r2SCAN meta-GGA run on SnTa on amorphous HfSiO4 (remark: a learned potential made the glass; this method failed a lab check: effective work function on HfO₂) finished: Φm,eff = 4.68 eV
HSE06 + SOC run on AlAs0.375Sb0.625/Hg0.4375Zn0.5625Se0.3125Te0.6875 interface, pseudomorphic on ZnTe(110) finished: valence-band edge of AlAs0.375Sb0.625 above that of Hg0.4375Zn0.5625Se0.3125Te0.6875 = 0.0441 eV, calculated Eg(AlAs0.375Sb0.625) = 1.47 eV, calculated Eg(Hg0.4375Zn0.5625Se0.3125Te0.6875) = 0.711 eV